Relaxed structures from a DFT study of an O vacancy near the interface of HfO2 on Si(001)

They can include metastable forms and reference structures, such as a clean host or a free molecule. Learned potentials proposed many of the starting structures, and made any amorphous part.

A reaction's end (H5Hf39O89Si104, charge +1), relaxed in r2SCAN:
237
Lattice="10.8885 0 0 0 10.8885 0 -0.3885 -0.5417 31.6355" pbc="T T T"
O 1.322 9.344 0.145
O 1.2 4.146 0.253
Si 7.631 8.364 0.372
Si 0.157 10.478 0.404
Si 5.346 10.69 0.417
Si 2.407 3.065 0.538
Si 10.874 5.181 0.65
Si 7.441 3.169 0.72
Si 5.825 4.965 0.717
Si 2.383 8.213 0.679
Si 1.236 1.308 1.676
Si 9.318 9.468 1.681
Si 6.53 1.324 1.821
Si 9.304 4.013 1.911
Si 3.972 4.099 1.922
Si 6.693 6.784 1.889
Si 3.92 9.488 1.874
Si 1.139 6.739 1.966
Si 8.008 -0.028 3.098
Si 10.725 2.596 3.14
Si 2.55 0.009 3.171
Si 5.281 8.116 3.221
Si 10.623 8.145 3.192
Si 5.218 2.647 3.27
Si 2.587 5.436 3.269
Si 8.053 5.46 3.284
Si 9.352 1.294 4.531
Si 1.191 4.009 4.526
Si 1.154 9.515 4.512
Si 6.665 9.509 4.52
Si 3.876 1.309 4.621
Si 6.629 4.053 4.563
Si 3.913 6.798 4.619
Si 9.382 6.795 4.646
Si 5.292 -0.048 5.913
Si 10.698 -0.044 5.916
Si 2.527 2.688 5.947
Si 8.006 2.681 5.898
Si 5.272 5.408 5.944
Si 10.759 5.394 5.923
Si 2.518 8.164 5.914
Si 7.988 8.161 5.937
Si 1.163 1.324 7.283
Si 6.642 1.325 7.283
Si 3.904 4.049 7.307
Si 9.368 4.045 7.261
Si 1.205 6.769 7.301
Si 6.635 6.788 7.283
Si 3.91 9.496 7.268
Si 9.353 9.497 7.309
Si 2.551 -0.029 8.616
Si 10.714 2.697 8.64
Si 8.016 5.423 8.608
Si 5.256 8.131 8.635
Si 7.992 -0.03 8.668
Si 5.279 2.683 8.653
Si 2.561 5.416 8.68
Si 10.714 8.125 8.658
Si 3.886 1.32 10.002
Si 9.365 1.348 10.008
Si 1.182 4.042 10.027
Si 6.661 4.08 9.974
Si 3.938 6.775 10.033
Si 9.357 6.751 10.018
Si 1.215 9.496 9.989
Si 6.602 9.487 10.011
Si -0.129 -0.008 11.335
Si 8.024 2.749 11.341
Si 5.229 -0.038 11.37
Si 2.544 2.677 11.39
Si 5.308 5.398 11.375
Si 10.728 5.407 11.4
Si 2.567 8.144 11.367
Si 7.947 8.087 11.352
Si 6.583 1.426 12.617
Si 9.354 9.493 12.581
Si 3.936 4.036 12.723
Si 1.248 6.76 12.73
Si 1.195 1.327 12.79
Si 9.374 4.057 12.792
Si 6.629 6.73 12.803
Si 3.888 9.487 12.783
Si 7.986 0.046 13.804
Si 10.694 8.147 13.948
Si 5.278 2.702 14.121
Si 2.65 5.402 14.117
Si 5.225 8.088 14.138
Si 2.547 -0.027 14.183
Si -0.119 2.727 14.177
Si 8.006 5.371 14.197
Si 6.684 9.598 15.156
Si 9.238 1.32 15.297
Si 9.483 6.762 15.405
Si 1.128 9.42 15.416
Si 3.968 1.313 15.551
Si 6.607 4.022 15.595
Si 1.317 4.076 15.557
Si 3.934 6.732 15.643
Si 8.132 8.345 16.413
Si 10.337 10.604 16.54
Si 5.548 0.005 16.74
Si 0.345 5.871 16.73
Si 1.989 7.626 16.655
Si 7.685 2.294 16.786
Si 2.953 2.958 16.92
Si 5.169 5.211 17.091
O 9.194 9.485 17.2
O 6.631 1.117 17.344
O 7 7.651 17.319
O 4.05 4.043 17.58
O 10.604 0.434 18.007
H 8.38 2.838 17.98
O 4.961 9.954 17.981
H 2.148 8.08 18.057
O -0.012 5.445 18.253
O 2.5 2.301 18.375
O 5.777 5.745 18.528
Hf 6.008 7.979 19.011
Hf 9.242 10.218 19.287
Hf 1.004 1.387 19.436
O 7.717 8.982 19.406
O 1.679 10.291 19.517
O 3.911 7.85 19.558
Hf 3.649 9.852 19.679
O 10.612 2.847 19.788
O 8.104 0.883 19.883
O 8.567 6.143 19.868
H 4.319 0.999 19.991
O 5.882 2.876 20.038
Hf 10.115 4.861 19.974
Hf 3.862 3.198 20.213
O 10.106 8.75 20.319
Hf 6.827 4.952 20.427
O 2.456 4.594 20.497
O 8.483 3.745 20.6
O 5.463 9.781 20.585
O 6.509 7.118 20.729
O 10.511 0.385 20.766
Hf 6.281 0.899 20.775
O 2.143 1.954 21.029
O 4.807 5.029 21.014
Hf 3.32 6.603 21.163
Hf 8.369 7.853 21.185
Hf 9.23 2.005 21.371
Hf 0.852 9.593 21.486
O 0.337 5.288 21.559
O 1.531 7.661 21.574
O 2.966 10.098 21.598
O 7.593 9.907 21.886
O 7.332 1.927 22.176
O 4.006 2.9 22.246
Hf 1.652 3.824 22.326
O 4.428 7.685 22.302
O 9.14 6.37 22.427
O 6.901 4.959 22.464
O 5.23 0.496 22.615
O -0.222 2.83 22.555
Hf 3.185 0.865 22.773
Hf 5.687 9.141 22.771
O 3.045 5.45 22.938
O 10.197 8.758 22.863
Hf 0.165 6.779 23.016
O 1.098 -0.218 23.241
Hf 5.027 4.532 23.224
O 7.409 7.974 23.235
O 9.233 0.761 23.383
O 2.022 2.269 23.684
Hf 8.613 9.757 23.725
Hf 7.842 6.01 24.024
Hf 0.197 1.48 24.106
Hf 6.799 1.502 24.105
O 0.877 5.042 24.063
O 1.652 7.734 24.345
O 6.018 3.263 24.364
O 6.663 10.369 24.42
O 3.314 -0.25 24.495
O 5.737 6.003 24.505
O 9.949 6.662 24.844
O 4.971 8.603 24.751
Hf 2.633 5.998 24.974
O 3.683 4.242 25.096
O 8.556 4.429 25.216
Hf 1.666 9.572 25.293
O 0.255 2.868 25.545
O 5.134 1.359 25.591
O 8.859 9.627 25.706
O 0.733 0.404 25.791
O 8.008 1.523 25.76
Hf 10.526 4.813 25.784
O 7.664 7.061 25.828
Hf 4.79 10.291 25.911
Hf 5.689 7.27 26.1
Hf 4.38 2.999 26.441
O 3.677 6.847 26.494
O 1.425 5.678 26.559
Hf 9.42 7.781 26.583
O 0.355 8.717 26.725
O 3.06 9.503 26.792
Hf 7.812 3.293 26.864
O 5.953 4.186 26.892
O 6.231 9.204 27.047
Hf 8.021 -0.135 27.329
Hf 0.489 1.835 27.375
O 2.512 2.704 27.357
O 9.791 3.398 27.362
O 9.899 6.003 27.514
O 4.504 0.33 27.944
O 9.829 0.509 27.868
O 7.105 1.696 28.019
Hf 2.371 6.69 28.146
O 6.137 6.735 28.104
O 8.912 8.912 28.218
O 1.443 0.233 28.55
O 7.839 4.324 28.745
O 3.696 5.285 28.672
Hf -0.062 9.735 28.711
O 4.748 2.951 28.763
Hf 3.13 9.947 28.835
Hf 5.872 4.894 28.887
Hf 10.108 4.641 29.034
O 1.639 8.483 29.005
O 0.539 2.988 29.099
O 6.934 -0.451 29.193
Hf 2.513 3.631 29.176
O 1.219 5.385 29.189
O 4.347 8.401 29.201
Hf 6.341 8.473 29.192
Hf 5.65 1.168 29.292
O 7.477 7.341 30.476
O 10.211 10.261 30.522
O 4.409 -0.07 30.62
O 2.789 2.419 30.74
O 5.362 4.864 30.794
H 7.248 2.291 30.868
O 9.778 5.129 30.918
H 2.649 6.996 31.157
O 6.067 8.994 31.548

A reaction's end (H5Hf39O89Si104, charge +1), relaxed in r2SCAN:
237
Lattice="10.8885 0 0 0 10.8885 0 -0.3885 -0.5417 31.6355" pbc="T T T"
O 1.33 9.352 0.149
O 1.203 4.156 0.254
Si 7.639 8.372 0.38
Si 0.159 10.48 0.403
Si 5.355 10.697 0.418
Si 2.405 3.069 0.543
Si 10.873 5.186 0.646
Si 7.443 3.176 0.726
Si 5.825 4.969 0.725
Si 2.388 8.217 0.681
Si 1.233 1.314 1.677
Si 9.323 9.475 1.689
Si 6.532 1.331 1.828
Si 9.306 4.021 1.915
Si 3.972 4.104 1.926
Si 6.695 6.792 1.893
Si 3.926 9.496 1.874
Si 1.138 6.747 1.964
Si 8.011 -0.019 3.103
Si 10.727 2.604 3.143
Si 2.554 0.017 3.171
Si 5.284 8.125 3.225
Si 10.628 8.153 3.197
Si 5.22 2.655 3.275
Si 2.586 5.445 3.269
Si 8.056 5.47 3.287
Si 9.354 1.304 4.535
Si 1.192 4.019 4.529
Si 1.158 9.525 4.514
Si 6.667 9.519 4.524
Si 3.877 1.317 4.624
Si 6.631 4.063 4.565
Si 3.913 6.807 4.619
Si 9.384 6.805 4.65
Si 5.294 -0.037 5.917
Si 10.702 -0.033 5.918
Si 8.008 2.693 5.9
Si 5.274 5.419 5.945
Si 10.761 5.404 5.926
Si 2.521 8.175 5.916
Si 7.99 8.173 5.941
Si 2.529 2.699 5.95
Si 1.164 1.336 7.286
Si 6.644 1.339 7.285
Si 3.906 4.062 7.309
Si 9.37 4.056 7.263
Si 1.207 6.782 7.303
Si 6.636 6.801 7.286
Si 3.911 9.507 7.271
Si 9.355 9.51 7.311
Si 2.553 -0.015 8.618
Si 10.716 2.71 8.644
Si 8.017 5.435 8.61
Si 5.257 8.143 8.64
Si 7.996 -0.015 8.669
Si 5.282 2.699 8.656
Si 2.564 5.431 8.682
Si 10.717 8.139 8.659
Si 3.889 1.335 10.001
Si 9.366 1.363 10.013
Si 1.185 4.056 10.028
Si 6.662 4.097 9.978
Si 3.939 6.788 10.039
Si 9.359 6.765 10.016
Si 1.217 9.511 9.992
Si 6.604 9.504 10.011
Si -0.126 0.008 11.339
Si 8.023 2.765 11.346
Si 7.949 8.102 11.348
Si 5.23 -0.021 11.371
Si 2.55 2.693 11.389
Si 5.31 5.415 11.384
Si 10.731 5.424 11.399
Si 2.569 8.162 11.373
Si 6.58 1.444 12.622
Si 9.355 9.504 12.578
Si 3.939 4.048 12.729
Si 1.248 6.777 12.733
Si 1.203 1.344 12.79
Si 9.375 4.079 12.788
Si 6.631 6.758 12.806
Si 3.891 9.506 12.787
Si 7.981 0.051 13.796
Si 10.693 8.164 13.953
Si 5.275 2.712 14.136
Si 2.654 5.42 14.116
Si 5.23 8.118 14.149
Si 2.553 -0.007 14.19
Si -0.11 2.752 14.166
Si 8.011 5.4 14.192
Si 6.684 9.631 15.18
Si 9.257 1.323 15.264
Si 9.478 6.787 15.415
Si 1.133 9.435 15.416
Si 3.965 1.323 15.58
Si 1.319 4.097 15.553
Si 6.608 4.06 15.586
Si 3.937 6.754 15.64
Si 8.126 8.368 16.432
Si 10.349 -0.263 16.534
Si 7.716 2.323 16.725
Si 0.351 5.894 16.724
Si 1.996 7.647 16.66
Si 5.556 0.033 16.786
Si 2.942 2.981 16.929
Si 5.166 5.244 17.098
O 9.198 9.515 17.199
O 6.621 1.202 17.354
O 7.011 7.698 17.367
O 4.053 4.063 17.564
H 8.411 2.863 17.927
O 10.609 0.473 17.994
O 5.023 9.95 18.03
H 2.167 8.102 18.06
O 0.004 5.452 18.245
O 2.474 2.334 18.382
O 5.772 5.789 18.531
H 6.259 2.59 18.931
Hf 5.972 8.011 19.048
Hf 9.245 10.249 19.268
Hf 0.993 1.403 19.451
O 7.694 9.049 19.451
O 1.658 10.314 19.533
O 3.9 7.833 19.58
O 5.949 3.006 19.748
Hf 3.632 9.93 19.718
O 10.582 2.855 19.794
O 8.081 0.897 19.878
O 8.599 6.202 19.854
Hf 10.112 4.87 19.954
Hf 3.865 3.119 20.24
O 10.114 8.76 20.264
Hf 6.846 5.05 20.433
O 2.449 4.516 20.503
O 8.458 3.788 20.587
O 5.415 9.594 20.677
O 10.481 0.399 20.77
O 6.535 7.131 20.762
Hf 6.319 0.579 20.898
O 4.821 4.965 21
O 2.112 1.968 21.058
Hf 3.297 6.555 21.129
Hf 8.419 7.873 21.186
Hf 9.168 2.025 21.364
O 0.325 5.282 21.54
Hf 0.829 9.572 21.477
O 1.51 7.632 21.568
O 2.923 10.039 21.626
O 7.528 9.935 21.913
O 7.255 1.923 22.151
O 4.146 2.81 22.229
Hf 1.6 3.8 22.312
O 4.398 7.556 22.348
O 9.12 6.338 22.418
O 6.892 4.963 22.469
O -0.268 2.82 22.565
O 5.261 0.354 22.721
Hf 3.237 0.846 22.708
O 10.109 8.716 22.783
Hf 5.646 9.004 22.832
O 3.03 5.368 22.921
Hf 0.144 6.761 23.011
Hf 5.036 4.503 23.23
O 7.417 7.969 23.249
O 1.024 -0.298 23.27
O 9.184 0.762 23.385
O 2.028 2.227 23.636
Hf 8.588 9.754 23.761
O 0.855 5.024 24.048
Hf 7.838 5.997 24.034
Hf 0.198 1.448 24.085
Hf 6.789 1.478 24.104
O 1.631 7.709 24.333
O 6.065 3.262 24.383
O 3.297 -0.274 24.482
O 5.736 5.987 24.517
O 6.694 10.338 24.519
O 9.936 6.649 24.837
O 4.948 8.57 24.769
Hf 2.625 5.97 24.95
O 3.685 4.216 25.094
O 8.55 4.42 25.211
Hf 1.663 9.56 25.277
O 0.259 2.842 25.528
O 5.113 1.356 25.571
O 8.919 9.614 25.709
O 0.726 0.386 25.791
O 8.009 1.511 25.76
Hf 10.519 4.783 25.774
O 7.658 7.057 25.837
Hf 4.784 10.285 25.902
Hf 5.681 7.24 26.13
Hf 4.364 2.98 26.453
O 1.417 5.644 26.536
O 3.659 6.819 26.482
Hf 9.429 7.756 26.59
O 0.368 8.677 26.739
Hf 7.792 3.282 26.846
O 3.062 9.485 26.789
O 5.933 4.181 26.897
O 6.219 9.179 27.053
Hf 8.013 -0.144 27.312
O 9.777 3.372 27.344
Hf 0.477 1.814 27.365
O 2.497 2.692 27.361
O 9.894 5.973 27.507
O 4.499 0.329 27.93
O 9.818 0.489 27.867
O 7.091 1.687 28.005
Hf 2.337 6.666 28.125
O 6.127 6.718 28.122
O 8.903 8.892 28.214
O 1.435 0.215 28.545
O 7.828 4.307 28.739
O 3.673 5.276 28.674
Hf -0.065 9.718 28.71
O 4.736 2.942 28.77
Hf 3.13 9.928 28.819
Hf 5.857 4.875 28.893
Hf 10.081 4.611 29.028
O 1.645 8.463 29.007
O 0.518 2.966 29.098
O 6.939 -0.453 29.183
Hf 2.489 3.62 29.178
O 1.194 5.366 29.174
O 4.37 8.419 29.224
Hf 6.358 8.471 29.196
Hf 5.642 1.158 29.286
O 7.493 7.346 30.487
O 10.208 10.248 30.52
O 4.42 -0.057 30.625
O 2.78 2.415 30.742
O 5.356 4.863 30.801
H 7.249 2.298 30.874
O 9.772 5.119 30.912
H 2.651 6.997 31.16
O 6.082 9.005 31.556

A reaction's end (H5Hf39O89Si104, charge +1), relaxed in HSE06:
237
Lattice="10.8885 0 0 0 10.8885 0 -0.3885 -0.5417 31.6355" pbc="T T T"
O 1.325 9.351 0.178
O 1.19 4.141 0.289
Si 7.629 8.379 0.393
Si 0.16 10.484 0.416
Si 5.351 10.7 0.436
Si 2.403 3.07 0.561
Si 5.827 4.967 0.738
Si 10.871 5.183 0.665
Si 2.381 8.222 0.712
Si 7.438 3.176 0.762
Si 1.232 1.314 1.695
Si 9.319 9.479 1.697
Si 6.526 1.328 1.851
Si 9.303 4.024 1.935
Si 3.971 4.105 1.94
Si 6.689 6.793 1.904
Si 3.921 9.501 1.895
Si 1.133 6.743 1.984
Si 8.008 -0.023 3.116
Si 2.547 0.017 3.188
Si 10.723 2.602 3.156
Si 5.278 8.122 3.237
Si 10.618 8.151 3.206
Si 5.211 2.653 3.288
Si 2.584 5.441 3.283
Si 8.048 5.471 3.298
Si 9.349 1.301 4.545
Si 1.189 4.013 4.537
Si 1.151 9.52 4.521
Si 6.663 9.513 4.533
Si 3.871 1.315 4.637
Si 6.625 4.06 4.571
Si 3.909 6.804 4.631
Si 9.377 6.803 4.66
Si 5.289 -0.043 5.921
Si 10.695 -0.04 5.924
Si 8 2.687 5.905
Si 10.755 5.399 5.929
Si 2.513 8.168 5.921
Si 7.983 8.167 5.948
Si 2.522 2.694 5.959
Si 5.268 5.412 5.951
Si 1.158 1.327 7.288
Si 6.638 1.33 7.286
Si 9.364 4.049 7.264
Si 3.9 4.054 7.313
Si 1.2 6.773 7.305
Si 6.63 6.792 7.288
Si 3.905 9.5 7.271
Si 9.349 9.502 7.315
Si 2.546 -0.026 8.616
Si 10.707 2.7 8.64
Si 8.011 5.426 8.608
Si 5.25 8.134 8.635
Si 7.987 -0.025 8.669
Si 5.274 2.686 8.655
Si 2.556 5.42 8.681
Si 10.709 8.128 8.659
Si 3.882 1.322 9.998
Si 9.36 1.351 10.006
Si 1.177 4.044 10.023
Si 6.657 4.083 9.971
Si 3.932 6.779 10.031
Si 9.353 6.753 10.015
Si 1.209 9.498 9.986
Si 6.597 9.49 10.007
Si -0.136 -0.007 11.329
Si 8.019 2.752 11.336
Si 7.94 8.088 11.343
Si 5.223 -0.036 11.364
Si 2.538 2.676 11.38
Si 5.302 5.4 11.368
Si 10.722 5.408 11.394
Si 2.561 8.147 11.362
Si 6.578 1.428 12.606
Si 9.346 9.492 12.569
Si 3.929 4.035 12.708
Si 1.243 6.76 12.72
Si 1.189 1.327 12.78
Si 9.37 4.059 12.783
Si 6.624 6.732 12.791
Si 3.882 9.489 12.775
Si 7.978 0.044 13.789
Si 10.687 8.147 13.933
Si 5.27 2.704 14.103
Si 2.643 5.399 14.099
Si 5.219 8.088 14.123
Si 2.539 -0.026 14.171
Si -0.124 2.727 14.164
Si 8.001 5.375 14.182
Si 6.674 9.6 15.143
Si 9.234 1.316 15.278
Si 9.476 6.766 15.389
Si 1.118 9.417 15.398
Si 3.961 1.317 15.531
Si 1.312 4.077 15.539
Si 6.599 4.026 15.572
Si 3.929 6.725 15.618
Si 8.126 8.351 16.399
Si 10.33 10.6 16.528
Si 1.982 7.616 16.624
Si 5.536 0.011 16.723
Si 0.335 5.868 16.71
Si 7.676 2.294 16.752
Si 2.949 2.961 16.903
Si 5.166 5.212 17.072
O 9.186 9.488 17.189
O 6.621 1.124 17.309
O 6.996 7.67 17.31
O 4.048 4.045 17.55
H 8.37 2.833 17.947
O 10.606 0.424 17.996
H 2.159 8.065 18.025
O 4.949 9.976 17.972
O -0.028 5.44 18.228
O 2.498 2.304 18.355
O 5.774 5.745 18.507
Hf 6.012 7.974 19.008
Hf 9.244 10.213 19.28
Hf 1.01 1.385 19.424
O 7.724 8.97 19.411
O 1.685 10.295 19.51
O 3.915 7.857 19.552
Hf 3.654 9.857 19.677
O 10.615 2.842 19.784
O 8.106 0.871 19.889
O 8.574 6.135 19.881
H 4.315 1.003 20.008
Hf 10.12 4.854 19.96
O 5.878 2.87 20.055
Hf 3.864 3.203 20.225
O 10.105 8.754 20.321
Hf 6.832 4.948 20.436
O 2.461 4.602 20.505
O 8.489 3.74 20.59
O 5.467 9.786 20.578
O 10.518 0.385 20.75
O 6.515 7.105 20.716
Hf 6.285 0.895 20.787
O 2.149 1.963 21.015
O 4.811 5.028 21.016
Hf 3.325 6.606 21.163
Hf 8.37 7.848 21.183
Hf 9.237 2.001 21.364
Hf 0.85 9.592 21.481
O 0.332 5.284 21.555
O 1.531 7.661 21.573
O 2.96 10.104 21.589
O 7.586 9.899 21.893
O 7.345 1.914 22.186
O 3.996 2.908 22.25
Hf 1.651 3.827 22.326
O 4.432 7.692 22.296
O 9.142 6.374 22.436
O -0.218 2.823 22.55
O 6.902 4.953 22.47
O 5.227 0.497 22.616
Hf 3.179 0.862 22.769
Hf 5.69 9.14 22.778
O 3.049 5.459 22.938
O 10.2 8.757 22.861
Hf 0.164 6.779 23.015
O 1.107 -0.217 23.238
Hf 5.025 4.537 23.228
O 7.411 7.97 23.233
O 9.251 0.747 23.382
O 2.02 2.266 23.674
Hf 8.612 9.753 23.724
Hf 7.846 6.008 24.03
Hf 0.201 1.478 24.102
Hf 6.787 1.5 24.112
O 0.882 5.046 24.063
O 1.648 7.734 24.347
O 5.995 3.255 24.369
O 6.666 10.368 24.415
O 3.322 -0.258 24.491
O 5.75 5.999 24.511
O 9.951 6.653 24.847
O 4.984 8.597 24.758
Hf 2.63 6.002 24.974
O 3.686 4.253 25.094
O 8.56 4.425 25.228
Hf 1.671 9.574 25.291
O 0.255 2.862 25.546
O 5.133 1.351 25.603
O 8.857 9.617 25.705
O 0.744 0.407 25.785
O 7.997 1.519 25.762
Hf 10.53 4.809 25.788
O 7.67 7.057 25.831
Hf 4.793 10.282 25.914
Hf 5.698 7.263 26.11
Hf 4.386 3.004 26.433
O 3.679 6.844 26.494
O 1.431 5.678 26.56
Hf 9.43 7.777 26.581
O 0.356 8.725 26.722
O 3.064 9.506 26.79
Hf 7.824 3.286 26.879
O 5.963 4.169 26.907
O 6.231 9.189 27.052
Hf 8.036 -0.143 27.334
Hf 0.503 1.831 27.373
O 2.526 2.701 27.36
O 9.805 3.4 27.366
O 9.911 5.999 27.517
O 9.843 0.503 27.866
O 4.52 0.31 27.954
O 7.129 1.684 28.034
Hf 2.379 6.675 28.146
O 6.138 6.725 28.118
O 8.929 8.913 28.214
O 1.452 0.225 28.55
O 7.846 4.317 28.748
O 3.705 5.27 28.675
Hf -0.052 9.732 28.714
O 4.758 2.935 28.773
Hf 3.138 9.939 28.83
Hf 5.875 4.878 28.9
Hf 10.123 4.637 29.039
O 1.649 8.472 28.994
O 0.553 2.984 29.094
O 6.945 -0.465 29.189
Hf 2.523 3.62 29.183
O 1.235 5.372 29.191
O 4.352 8.403 29.213
Hf 6.341 8.467 29.199
Hf 5.666 1.154 29.294
O 7.473 7.358 30.5
O 10.231 10.255 30.53
O 4.43 -0.061 30.636
O 2.779 2.429 30.764
O 5.374 4.841 30.809
H 7.25 2.296 30.913
O 9.793 5.119 30.923
H 2.646 7.007 31.19
O 6.07 9.006 31.578

A reaction's end (H5Hf39O89Si104, charge +1), relaxed in HSE06:
237
Lattice="10.8885 0 0 0 10.8885 0 -0.3885 -0.5417 31.6355" pbc="T T T"
O 1.334 9.36 0.18
O 1.194 4.151 0.292
Si 7.637 8.386 0.405
Si 0.162 10.485 0.416
Si 5.362 10.708 0.44
Si 2.399 3.073 0.571
Si 5.827 4.971 0.747
Si 10.869 5.189 0.663
Si 2.387 8.228 0.715
Si 7.44 3.183 0.77
Si 1.228 1.319 1.7
Si 9.324 9.486 1.707
Si 6.529 1.336 1.86
Si 9.304 4.034 1.941
Si 3.97 4.11 1.946
Si 6.689 6.801 1.91
Si 3.926 9.51 1.897
Si 1.131 6.751 1.983
Si 8.012 -0.012 3.123
Si 2.55 0.027 3.19
Si 10.724 2.612 3.161
Si 5.28 8.134 3.242
Si 10.622 8.159 3.212
Si 5.213 2.662 3.295
Si 2.583 5.452 3.284
Si 8.05 5.481 3.304
Si 1.189 4.025 4.541
Si 1.154 9.531 4.525
Si 6.665 9.525 4.538
Si 3.87 1.326 4.642
Si 9.35 1.313 4.551
Si 6.626 4.072 4.576
Si 3.908 6.816 4.632
Si 9.378 6.815 4.666
Si 5.29 -0.03 5.926
Si 10.698 -0.027 5.927
Si 8.002 2.701 5.909
Si 10.757 5.411 5.934
Si 2.515 8.181 5.924
Si 2.523 2.708 5.963
Si 5.268 5.426 5.953
Si 7.985 8.181 5.954
Si 1.158 1.342 7.292
Si 6.639 1.347 7.29
Si 3.901 4.07 7.315
Si 9.364 4.064 7.267
Si 1.201 6.788 7.308
Si 6.629 6.807 7.291
Si 3.906 9.513 7.276
Si 9.351 9.518 7.318
Si 2.547 -0.01 8.619
Si 10.708 2.716 8.645
Si 8.011 5.441 8.61
Si 5.251 8.149 8.641
Si 7.989 -0.007 8.672
Si 5.276 2.705 8.657
Si 2.558 5.438 8.685
Si 10.711 8.146 8.661
Si 3.883 1.341 9.998
Si 9.359 1.37 10.012
Si 1.178 4.062 10.025
Si 6.656 4.103 9.976
Si 3.932 6.795 10.038
Si 9.352 6.771 10.013
Si 1.21 9.517 9.989
Si 6.597 9.511 10.008
Si -0.133 0.013 11.333
Si 8.016 2.772 11.34
Si 7.941 8.108 11.339
Si 5.224 -0.013 11.365
Si 2.542 2.696 11.38
Si 5.303 5.42 11.378
Si 10.723 5.43 11.391
Si 2.562 8.169 11.367
Si 6.574 1.451 12.614
Si 9.346 9.508 12.568
Si 3.93 4.05 12.715
Si 1.241 6.781 12.721
Si 1.196 1.349 12.781
Si 9.367 4.085 12.779
Si 6.624 6.765 12.794
Si 3.884 9.515 12.777
Si 7.972 0.055 13.784
Si 10.685 8.168 13.936
Si 5.266 2.719 14.123
Si -0.119 2.757 14.15
Si 2.644 5.422 14.095
Si 5.223 8.126 14.131
Si 2.547 -0.001 14.179
Si 8.002 5.407 14.178
Si 9.249 1.327 15.248
Si 6.673 9.637 15.169
Si 9.47 6.795 15.396
Si 1.124 9.438 15.394
Si 1.309 4.101 15.529
Si 3.958 1.331 15.566
Si 6.595 4.071 15.569
Si 3.927 6.757 15.607
Si 8.124 8.381 16.416
Si 10.345 -0.258 16.519
Si 1.986 7.642 16.626
Si 7.7 2.329 16.696
Si 0.339 5.893 16.7
Si 5.546 0.039 16.777
Si 2.934 2.993 16.908
Si 5.151 5.263 17.075
O 9.196 9.523 17.185
O 6.615 1.207 17.325
O 7.02 7.726 17.367
O 4.031 4.091 17.516
H 8.396 2.864 17.898
O 10.617 0.467 17.981
H 2.177 8.088 18.026
O 5.017 9.966 18.029
O -0.014 5.447 18.217
O 2.471 2.345 18.36
O 5.745 5.827 18.504
H 6.309 2.621 18.952
Hf 5.971 8.014 19.043
Hf 9.253 10.246 19.255
Hf 1.005 1.405 19.438
O 7.693 9.06 19.462
O 1.668 10.319 19.526
O 3.891 7.845 19.581
O 5.939 3.121 19.688
Hf 3.638 9.937 19.723
O 10.588 2.853 19.793
O 8.087 0.891 19.877
Hf 10.118 4.867 19.938
O 8.608 6.2 19.861
Hf 3.885 3.128 20.25
O 10.114 8.764 20.259
Hf 6.849 5.055 20.435
O 2.461 4.519 20.508
O 8.465 3.787 20.575
O 6.542 7.129 20.75
O 5.409 9.57 20.689
O 10.487 0.399 20.754
Hf 6.355 0.517 20.918
O 2.126 1.975 21.044
O 4.824 4.974 21.012
Hf 3.298 6.554 21.13
Hf 8.425 7.867 21.186
Hf 9.176 2.029 21.35
O 0.325 5.274 21.534
Hf 0.824 9.569 21.475
O 1.504 7.631 21.571
O 2.911 10.05 21.623
O 7.529 9.911 21.925
O 7.265 1.895 22.143
O 4.146 2.815 22.233
Hf 1.601 3.796 22.308
O 9.123 6.336 22.425
O 4.395 7.547 22.355
O 6.895 4.963 22.469
O -0.264 2.805 22.561
O 5.269 0.338 22.728
Hf 3.25 0.846 22.703
O 10.102 8.706 22.773
O 3.03 5.365 22.923
Hf 5.644 8.981 22.851
Hf 0.144 6.753 23.012
Hf 5.04 4.505 23.234
O 1.015 -0.318 23.279
O 7.42 7.958 23.255
O 9.188 0.747 23.396
O 2.026 2.213 23.621
Hf 8.588 9.741 23.771
O 0.857 5.019 24.048
Hf 7.844 5.987 24.042
Hf 0.201 1.436 24.083
Hf 6.788 1.469 24.106
O 1.627 7.698 24.338
O 6.067 3.251 24.369
O 3.304 -0.283 24.477
O 5.75 5.98 24.526
O 6.698 10.328 24.52
O 9.937 6.634 24.841
O 4.955 8.558 24.782
Hf 2.623 5.962 24.95
O 3.696 4.214 25.094
O 8.556 4.409 25.224
Hf 1.667 9.556 25.271
O 0.259 2.828 25.528
O 5.114 1.351 25.576
O 8.919 9.597 25.715
O 0.738 0.383 25.789
O 7.997 1.497 25.771
Hf 10.522 4.77 25.778
O 7.664 7.047 25.844
Hf 4.79 10.277 25.903
Hf 5.69 7.228 26.145
Hf 4.364 2.975 26.457
O 1.422 5.632 26.536
O 3.661 6.807 26.483
Hf 9.439 7.744 26.593
O 0.369 8.677 26.736
O 3.069 9.484 26.784
Hf 7.803 3.267 26.862
O 5.941 4.154 26.911
O 6.218 9.16 27.058
Hf 8.027 -0.156 27.323
O 9.79 3.366 27.349
Hf 0.488 1.803 27.366
O 2.505 2.681 27.369
O 9.908 5.961 27.511
O 4.515 0.309 27.936
O 9.834 0.475 27.869
O 7.118 1.672 28.028
Hf 2.342 6.642 28.123
O 6.126 6.702 28.138
O 8.921 8.884 28.216
O 1.445 0.2 28.547
O 7.835 4.295 28.742
O 3.68 5.254 28.678
Hf -0.055 9.708 28.715
O 4.743 2.92 28.782
Hf 3.137 9.913 28.807
Hf 5.858 4.853 28.907
Hf 10.092 4.6 29.035
O 1.658 8.445 28.994
O 0.527 2.955 29.096
O 6.949 -0.471 29.181
Hf 2.493 3.604 29.191
O 1.207 5.346 29.179
O 4.379 8.422 29.241
Hf 6.36 8.46 29.206
Hf 5.657 1.138 29.29
O 7.488 7.359 30.516
O 10.227 10.241 30.529
O 4.447 -0.046 30.645
O 2.768 2.422 30.771
O 5.37 4.837 30.816
H 7.251 2.303 30.921
O 9.785 5.105 30.918
H 2.651 7.009 31.196
O 6.086 9.017 31.589
